Calculated properties

| Compound | Symmetry | Case | Theory | Cell volume per atom [Å^3/atom] |
|---|---|---|---|---|
| Sr4TaSbN2O6 | Amm2 | - | DFT (PBEsol) | 14.6 |
| Ti2PdRh5 | I4/mmm | - | DFT (r2SCAN) | 14.1 |
| Sn5SiGe6 | P3m1 | - | DFT (r2SCAN) | 27.5 |
| Zn7HgSe7Te | P3m1 | uniaxial strain ∥ [0001]: +2% | DFT (PBEsol) | 24.1 |